First-principles data

Compound & System & Functional & Remark & Result \\
\hline
substitutional B on the Ge site at the GaAs/Ge(001) interface & 1.55×10¹⁴ per cm² & HSE06 & - & segregation energy (from the interior of Ge) -0.05 eV \\
InGa$_{3}$N$_{4}$ (010) (Cm) [wurtzite (11-20)] covered by NiSi$_{2}$ (110) (Fm$\bar{3}$m) & - & r²SCAN+rVV10 & this method failed a lab check: work of separation & work of separation 1.68 J/m² \\
YB$_{2}$ on top of SiGe (110) & - & r2SCAN & - & interface energy 0.77 J/m² \\
Nb$_{3}$Si (110) (P4$_{2}$/n)/Te$_{2}$O$_{5}$ (001) (P2$_{1}$) interface & - & r²SCAN+rVV10 with HSE06 band edges & this method failed a lab check: a barrier's change between two metals on one substrate & electron barrier 0.49 eV; hole barrier 2.85 eV \\
P-1 Ca2V2O7(101) on Pna21 ZnSiN2(010) & - & r²SCAN+rVV10 & - & work of separation 1.28 J/m²; shortest distance across 1.68 Å; interface dipole -0.61 eV \\
TbHg (110) (Pm$\bar{3}$m) covered by CrSb (0001) (P6$_{3}$/mmc) & - & r²SCAN+rVV10 & - & work of separation 2.29 J/m²; shortest distance across 2.82 Å; contact potential 0.97 eV \\
Ge (100) (Fd$\bar{3}$m) covered by MgB$_{9}$N (0001) (R$\bar{3}$m) & - & r²SCAN+rVV10 & - & work of separation 1.94 J/m²; shortest distance across 2.01 Å; interface dipole -0.15 eV \\
P21/m Zn3Mo2O9(101) on R-3m SrZrN2(10-14) & - & r²SCAN+rVV10 & - & work of separation 1.18 J/m²; shortest distance across 1.85 Å; interface dipole 1.35 eV \\
SiC$_{2}$N$_{4}$ (111) (Pn$\bar{3}$m)/Sc$_{2}$O$_{2}$S (0001) (P6$_{3}$/mmc) heterostructure & - & r²SCAN+rVV10 with HSE06 band edges & - & valence offset (film less substrate) -0.60 eV; conduction offset (film less substrate) 1.72 eV \\
HfO$_{2}$ (101) (P4$_{2}$/nmc) covered by CrSb (0001) (P6$_{3}$/mmc) & - & r²SCAN+rVV10 & this method failed a lab check: work of separation & work of separation 1.28 J/m² \\
Nb on BP(001) & - & r²SCAN with HSE06 band edges & this method failed a lab check: a barrier's change between two contacts on one III–V crystal; this method failed a lab check: a barrier's change between two nitrides or other such compounds on Si or Ge & electron barrier 0.73 eV; hole barrier 1.21 eV \\
BaCu$_{2}$S$_{2}$ (100) (Pnma) covered by Ca$_{3}$BN$_{3}$ (110) (P4/mmm) & - & r²SCAN+rVV10 & - & work of separation 1.55 J/m²; shortest distance across 1.94 Å; interface dipole -2.20 eV \\
La$_{2}$O$_{3}$ (110) (Ia$\bar{3}$) covered by Sb$_{2}$Se$_{3}$ (100) (Pnma) & - & r²SCAN+rVV10 & - & work of separation 0.61 J/m²; shortest distance across 1.99 Å; interface dipole 1.92 eV \\
Ba$_{0.6}$Ti$_{0.4}$O$_{1.4}$ on top of GaN & - & dielectric-dependent PBE0 & a learned potential made the glass & calculated insulator gap 5.625 eV \\
Ca$_{0.8}$Nb$_{0.2}$O$_{1.11}$N$_{0.12}$ on top of 4H-SiC & - & r²SCAN with hybrid band edges & a learned potential made the glass; this method failed a lab check: barrier for electrons & electron barrier -0.614 eV \\
Zr$_{2}$Ni (211) (I4/mcm)/La$_{2}$O$_{2}$S (0001) (P$\bar{3}$m1) interface & - & r²SCAN+rVV10 with HSE06 band edges & this method failed a lab check: a barrier's change between two metals on one substrate & electron barrier 0.65 eV; hole barrier 3.44 eV \\